According to HSE06 hybrid DFT, N on O's site in amorphous In-Ga-Zn oxide (In:Ga:Zn = 1:4:1) (at an O site originally bonded to Ga at 1.83 Å, Ga at 1.92 Å, Ga at 2.15 Å, Fermi level at the conduction band minimum, against ½N2 and ½O2) (remark: a learned potential made the glass; not checked against measurements, and a related check on crystals missed; one site in one model) has an E^f (q = -1) of 3.35 eV.

At the r2SCAN meta-GGA level, a Ga atom (bonded to 4 O; to 5 O without the defect; 2.51 Å from the defect) at interstitial H (charge -1; as a hydroxyl; nearest metals Zn at 2.4 Å, Ga at 2.5 Å, Ga at 2.5 Å, In at 2.7 Å and Zn at 3.2 Å) in InGaZnO$_{4}$ in the amorphous phase (remark: not checked against measurements; a learned potential made the glass; metals trap two of the electrons, and in HSE06 such forms are almost never as stable as charge +1; includes a lasting rearrangement of the glass; without the cell's charged background, about 0.2 eV higher per unit of positive charge; with the core hole its sign may differ) shows an initial-state contribution to the Ga 1s binding energy shift from the average over Ga atoms in the defect-free film of 0.02 eV and a Ga 1s BE shift (initial state only, same atom, defective minus pristine) of -0.11 eV.

At the r2SCAN+rVV10 level, a Ru monomer on the bare WC(0001) surface with W termination (remark: this method missed its lab check on barriers) shows a minimum activation energy for surface diffusion by hopping of 0.580 eV.

According to PBEsol on rescaled r2SCAN geometries, brittle cleavage parallel to the (111) crystallographic plane of niobium(IV) carbide in Fm$\bar{3}$m (split across an interplanar gap of 1.29 Å, exposing carbon on one face and niobium on the opposite face) (remark: not checked against measurements) has an ideal work of separation to form two surfaces relaxed with (1×1) periodicity of 8.94 J/m^2, an unrelaxed work of separation (both surfaces combined) of 10.07 J/m^2 and a peak cohesive stress in unrelaxed cleavage, approximated by the stress at r2SCAN's peak-stress opening of 67.2 GPa.

According to HSE06 hybrid DFT, Mo at the In position in ordered In$_{0.125}$Al$_{0.875}$N in Cm (ordered phase of the alloy) has an emission FWHM at room temperature for electron capture in charge state +2 of 0.67 eV.

According to rev-vdW-DF2, an adlayer of SiCl on Si-terminated Mo3Si(110) (1.35 nm² cell) (remark: not checked against measurements; at best metastable in rev-vdW-DF2; lies above a mixture of thinner and denser layers in rev-vdW-DF2) has an adsorbate formation energy, averaged over all adsorbates at 10.3/nm², with respect to SiH$_{4}$(g), HCl(g) and H$_{2}$(g) of -1.10 eV and an adsorbate formation energy, averaged over all adsorbates at 11.1/nm², with respect to SiH$_{4}$(g), HCl(g) and H$_{2}$(g) of -0.96 eV.

At the r2SCAN+rVV10 level, Mo(CO)6 adsorbed on bare Ni(111) (coverage 1.20 per nm², intact) (remark: this method missed its lab check; at best metastable, as a reacted form is lower in r2SCAN+rVV10) shows an E$_{slab}$+ads − E$_{slab}$ − E$_{ads}$,free of -2.83 eV.

At the r2SCAN-D4//ωB97X-D3(BJ) level, gaseous BrF (name: bromine monofluoride) (remark: not checked against measurements) shows a vertical ionization potential of 11.59 eV, a first adiabatic ionization energy of 11.54 eV, a vertical electron affinity of 1.08 eV, an AEA of 2.60 eV and a vertical photodetachment energy of the anion of 3.93 eV.

At the scalar-relativistic Hartree-Fock level, a two-atom system of uncharged Zn and Os in free space (ΔE = E$_{pair}$ − ΣE_atom, lowest electronic state identified) (remark: not checked against measurements) shows an interaction energy at a separation of 0.35 Å of 7954.5 eV, an interaction energy at a separation of 0.4 Å of 5384.2 eV, an interaction energy at a separation of 0.45 Å of 3778.1 eV, an interaction energy at a separation of 0.5 Å of 2717.6 eV, an interaction energy at a separation of 0.6 Å of 1437.8 eV and an interaction energy at a separation of 0.7 Å of 780.8 eV.

At the r2SCAN meta-GGA level, the (0001) I1 intrinsic stacking fault in indium(III) nitride in P6$_{3}$mc (p-type, carrier concentration 10×10²⁰ cm⁻³) (remark: not checked against measurements) shows a planar fault energy of 41.1 mJ/m².

According to r2SCAN meta-GGA, the P interstitial in copper in Fm$\bar{3}$m (additional low-lying site, P in 7-fold Cu coordination, offset by 1.56 Å from the nearest unrelaxed Cu position) has a d$_{min}$(P-Cu) of 2.09 angstrom.

According to r2SCAN meta-GGA, Rh vacancy diffusion along the Σ3(112)[1$\bar{1}$0] symmetric tilt grain boundary in CsCl-type RhAl (remark: not checked against measurements) has a ΔE$_{m}$ ([1$\bar{1}$0]) of 2.97 eV, a ΔE$_{m}$ ([11$\bar{1}$]) of 3.64 eV, an excess migration barrier over bulk for the easiest direction of -0.66 eV and a migration barrier in the easiest direction minus the bulk's, plus the segregation energy of -0.84 eV.

According to r2SCAN+rVV10//rev-vdW-DF2, the dissociation of adsorbed CCHCH$_{2}$CHCCH$_{2}$CH$_{2}$CO into adsorbed CCHCH$_{2}$CHCCHCH$_{2}$CO and H on Ir(111) (remark: the same calculation in rev-vdW-DF2 missed its lab check) has an activation energy from the adsorbed reactant of 0.99 eV.

At the r2SCAN + T-matrix and Boltzmann transport level, Al on Ga's site in α-Ga2O3 in R-3c (neutral, 1e20 defects/cm³) (remark: this method missed its lab check) shows a mean inverse phonon lifetime at 1.5 THz from the defect mass difference alone of 0.085 ns⁻¹, a mean inverse phonon lifetime at 2 THz from the defect mass difference alone of 0.28 ns⁻¹, a mean inverse phonon lifetime at 3 THz from the defect mass difference alone of 1.5 ns⁻¹, a mean inverse phonon lifetime at 4 THz from the defect mass difference alone of 7.8 ns⁻¹, a mean inverse phonon lifetime at 6 THz from the defect mass difference alone of 34 ns⁻¹ and a mean inverse phonon lifetime at 8 THz from the defect mass difference alone of 45 ns⁻¹.

According to HSE06-D3(BJ)//r2SCAN+rVV10, the etch step SOCl2(g) → Cl (on 1 Si) + SOCl (on 1 Si) (SOCl2 breaking its S-Cl bond) on buckled-dimer p(2×2) phase of the pristine Si(100) surface (cell area 1.18 nm²) (remark: its k-points omit Γ, so the gap may be too wide) has a calculated initial thin-slab band gap including surface states of 0.80 eV, a slab HOMO energy vs. vacuum before the reaction step of -5.50 eV and a vacuum-aligned LUMO level of the starting slab of -4.70 eV.

At the r2SCAN-D4//ωB97X-D3(BJ) level, the gas-phase dissociative ionization e⁻ + LaFCl2 → LaFCl⁺ + Cl + 2 e⁻ (remark: not checked against measurements) shows a thermochemical threshold at 0 K of 11.08 eV.